First-principles data

Crystal, Space group, System, Functional, Result
GeSi4C2, "R3m, no. 160", -, GFN1-xTB (tight binding), average DOS within approximately ±0.4 eV of the Fermi level 0.180 states/eV per atom
Pt5Cu2Al7, "Cmmm, no. 65", "(001)-plane biaxial strain: -2.4%, cell clamped out of plane", SOGGA, average DOS within approximately ±0.4 eV of the Fermi level 0.229 states/eV per atom; mean in-plane normal stress in the tension-positive convention -10.95 GPa
C10H8Cl2AgI2N2, "P-1, no. 2", -1.2% isotropic strain within the (001) plane, rVV10, average DOS within approximately ±0.4 eV of the Fermi level 0.115 states/eV per atom; energy relative to the unstrained structure 0.382 meV atom⁻¹; mean in-plane normal stress in the tension-positive convention -0.393 GPa
Fe14CoCd, "Cmmm, no. 65", -, GGA-PBEsol, average DOS within approximately ±0.4 eV of the Fermi level 0.923 states/eV per atom; degree of spin polarisation around EF 10.64 %; largest local spin magnetic moment μ_spin 2.385 μ_B
TlInCuCl2Br2, "I4mm, no. 107", -, GGA-PBEsol, average DOS within approximately ±0.4 eV of the Fermi level 0.426 states/eV per atom; ΔE relative to the Cmcm configuration -0.693 meV atom⁻¹
IrAlO4, "Cmmm, no. 65", -, TM, average DOS within approximately ±0.4 eV of the Fermi level 0.454 states/eV per atom
Fe7Co2Al3, "C2/m, no. 12", -, HSE06 hybrid DFT, average DOS within approximately ±0.4 eV of the Fermi level 0.312 states/eV per atom; degree of spin polarisation around EF -24.32 %; largest local spin magnetic moment μ_spin 2.969 μ_B
Si6C5Sn, "P3m1, no. 156", under an applied pressure of 1.5 GPa, HSEsol, average DOS within approximately ±0.4 eV of the Fermi level 0.179 states/eV per atom